With PBEsol, we obtain for AlMoRu (I4mm) (remark: without LO-TO splitting) a top zone-centre optical mode of 356 1/cm.

Calculations on Tl6Cd2BiSb (Pm) with PBEsol (remark: doubtful: the cell and its end members may not have kept one structure) yield a mixing energy relative to Tl3CdBi and Tl3CdSb in the P21/m structure of 1.283 meV/atom.

With LAK, we obtain for Ba4Rh2AgAuN2 (I4/mmm) a DOS within ~0.4 eV of EF of 0.419 states/eV per atom and a mixing energy relative to Ba2RhAgN and Ba2RhAuN in the P4/mmm structure of 0.402 meV/atom.

With HSE06, we obtain for a neutral Y vacancy (next to 2 Bi, 1 Si and 3 Te) in Y8SiBi3Te4 (R-3m) (32-atom cell, from the pure elements) (remark: doubtful: it includes the strain energy of another functional's geometry) an E_form of 2.35 eV.

When bulk Au3Cu (ordered L1_2, Pm-3m) is measured, the band gap is 0 eV (metallic, no gap). With HSE06, we obtain for the L12 Au3Cu(311) surface (film thickness 4.8 Å) a theoretical Eg of 0.00 eV.

Calculations on the CdRbSe2Tl(010) surface (C2/m) (film thickness 4.4 Å) with HSE06 (remark: doubtful: it includes the strain energy of another functional's geometry) yield a surface energy γ of 0.22 J/m².

With LDA, we obtain for a sheet of VTeSe4 (C2/m) (3 layers) a work function φ of 5.59 eV.

Calculations on AuCsPRb (Amm2) with r2SCAN yield a lattice constant a of 6.572 angstrom, a cell length b of 10.66 angstrom and a cell length c of 7.626 angstrom.

With PET-OMat-S (machine-learned potential), we obtain for a neutral S-on-Te antisite (site 2 of 3) in ordered W0.25Mo0.75S0.5Te1.5 (Pmm2) (vs. pure elements, 24 atoms/cell) (remark: doubtful: it includes the strain energy of another functional's geometry) an E_form of -0.84 eV.

Calculations on the Pd5Se(010) surface (C2/m) (film thickness 6.5 Å) with r2SCAN+D3(BJ) yield a DOS within ~0.2 eV of EF of 0.796 states/eV per atom.

With PET-OMat-S (machine-learned potential), we obtain for Au replacing In (4-fold site) in In3S4 (I4_1/amd) (1 in every 12 substituted) an energy of substitution of -0.05 eV.

With PET-OMAD-S (machine-learned potential), we obtain for Pt4Si3Sr2 (I-4m2) a heat of formation of -0.89 eV/atom.

Calculations on Al3N2As (P63mc) with r2SCAN yield a lattice constant a of 3.370 angstrom and a cell length c of 16.86 angstrom.

Calculations on InS (R-3m) with r2SCAN+D3(BJ)-ATM+SOC yield a harmonic average of the effective mass of holes over crystal directions of 0.345 m₀.

With r2SCAN, we obtain for the (010) surface of FeAsSe (P21/c) (5.8 Å film) a valence band maximum below the vacuum level of 4.92 eV.

Calculations on P substituting for Ni in Ni2SiO4 (Fd-3m) (1 in 8) with LDA yield a net spin magnetic moment per cell of 13 Bohr magnetons and a largest on-site spin moment of 1.543 Bohr magnetons.

Calculations on F replacing O (site 5 of 8) in ordered HfSn0.5Ge0.5O4 (Pm) (1 in every 16 substituted) with r2SCAN yield an energy of substitution of 0.74 eV.

With r2SCAN, we obtain for Ti replacing Fe in FeLiO8W2 (C2/c) (1 in every 4 substituted) (remark: not the ground state; doubtful: two programs disagree under PBEsol) an energy of substitution of -4.72 eV.

Calculations on the C2SeSnV4(11-20) surface (P-6m2) (film thickness 7.7 Å) with r2SCAN yield a work function φ of 4.31 eV.

With vdW-DF-cx, we obtain for Rh4ScZnZr2 (R-3m) a DOS within ~0.2 eV of EF of 0.639 states/eV per atom.

With r2SCAN+D3(BJ), we obtain for H2INa (P2_1/m) an average electron effective mass of 0.54 m₀.

Calculations on a neutral Pd-on-Ni antisite (site 5 of 5) in CoNi5Pd (I4mm) (35 atoms per supercell) with PBEsol yield a DOS within ~0.4 eV of EF of 1.392 states/eV per atom, a spin polarization near EF of -61.75 %, a net spin magnetic moment per cell of 25.25 Bohr magnetons and a largest on-site spin moment of 1.727 Bohr magnetons.

Calculations on In replacing Si (next to 4 C) in ordered SnSi1.5Ge1.5C (I-4m2) (1 in every 15 substituted) with HSE06 yield a DOS within ~0.4 eV of EF of 0.082 states/eV per atom.

Calculations on a (110) film of MoNbW (~8 Å thick ({10-10} of the parent hexagonal lattice), outermost W replaced by Ta) with HSE06 yield a DOS within ~0.2 eV of EF of 0.731 states/eV per atom.

With MS-PBEl, we obtain for the CrRh2(101) surface (I4/mmm) (film thickness 12.9 Å) a work function φ of 4.39 eV.

With vdW-DF2, we obtain for Co3Cu3Pt (R3m) a net spin moment of 0.67 Bohr magnetons per atom.

With r2SCAN, we obtain for the (110) surface of Ti3GaC (C2/m) (8.9 Å film) a surface energy γ of 2.53 J/m².

Calculations on P replacing N (next to 3 Hf and 3 Mo) in HfMoN4Zr2 (P3m1) (1 in every 16 substituted) with GAM yield an energy of substitution of 0.44 eV.

With HSE06, we obtain for Br replacing S in PtS2Te3Y6 (C2/m) (1 in every 8 substituted) (remark: doubtful: it includes the strain energy of another functional's geometry) an energy of substitution of 1.89 eV.

With HSEsol, we obtain for the Ba3CaMg(001) surface (Cmcm) (film thickness 12.5 Å) a DOS within ~0.2 eV of EF of 1.204 states/eV per atom.

With HISS, we obtain for the GeNiPt5Si2(010) surface (Amm2) (film thickness 5.8 Å) (remark: doubtful: it includes the strain energy of another functional's geometry) a surface energy γ of 1.89 J/m².

Calculations on Cd substituting for In in GdInO3 (P63cm) (1 in 6) with r2SCAN yield a net spin magnetic moment per cell of 41 Bohr magnetons and a largest on-site spin moment of 6.749 Bohr magnetons.